DFT results

When the reaction O-H* + HfI4 → O-HfI3* + HI at a full inhibitor layer of butylphosphonic acid (bound by BuPO3H2 + OH* → PC4H10O3* + H2O; 3.4 per nm²) on a-SiO₂ slab with 4.1 surface OH per nm² (1.45 nm² cell, gas at 10 Pa) is calculated with transition-state theory on HSE06-D3(BJ)//r²SCAN+rVV10 (remark: not checked against measurements; an unconfirmed saddle; one patch of a glass that a learned potential made; the separated products may be too high; the slab has a lower form; with estimated vibrations), the log₁₀ of the net reaction rate per surface site (s⁻¹) at 150 °C, side reactions ignored is -19.5, the log₁₀ of the net reaction rate per surface site (s⁻¹) at 250 °C, side reactions ignored is -13.3 and the log₁₀ of the net reaction rate per surface site (s⁻¹) at 350 °C, side reactions ignored is -9.1.